Simulation summary

O$_3$* → O$_2$* + O* on Ru(10-15) with 0.6 p-cymene molecules per nm² preadsorbed, 1.69 nm² cell, cymene: p-cymene by harmonic transition-state theory on rev-vdW-DF2 (remark: this method missed its lab check on clean surfaces' barriers; an adsorbed state may be short-lived; it may split as it lands; the search may have missed a lower arrangement of the layer; no saddle, as the path falls straight to the products; may be too fast, as any rise to the separated fragments isn't counted; a reactant or product has no intact minimum) => common logarithm of the rate constant of the back reaction in s⁻¹ per site, at 300 °C and unit coverages -18.9